TiFe₇ [Pmmm] by r2SCAN -> computed electronic band gap 0.00 eV
SrCaGa4O8 [Imm2], (110) surface by r2SCAN -> E_surf 1.43 J m-2
Na₂SiS₃ [Cc] by r2SCAN+rVV10 -> mean atomic volume 21.8 Å³ per atom
Sc₅CN₄(310) [I4/m] by r2SCAN -> E_surf 1.34 J m-2